Within GGA-PBEsol, the band of the rock of CH3 bonded to Si (the higher in wavenumber of 2 such; 2 modes per cell) at the reacting site after the step O-H* + SiMe2(NMe2)2 → O-SiMe2(NMe2)* + HNMe2 on α-cristobalite SiO2(101) with a single-silanol density of 4.9 nm⁻² (cell area 1.6 nm²) (remark: not checked against measurements; the product may have lower forms; rough, from few k-points) is found to have a total in-plane IR intensity per cell (both components added) of 250 km/mol.

The band of the bend of NH bonded to Mo and Si (the lower in wavenumber of 2 such; one mode per cell) at the reacting site after the step N-H* + MoO2Cl2 → N-MoO2Cl* + HCl on Si(100)-(2×1), with one NH2 and one H on each dimer, and every NH2 on the same side of the row (1.2 nm² cell) was studied in r2SCAN+rVV10 (remark: not checked against measurements; this method's intensities are noisy on Si and Ge, and weak ones by twofold or more; the product may have lower forms), where its infrared intensity per cell for polarization perpendicular to the surface equals 2.2 km/mol.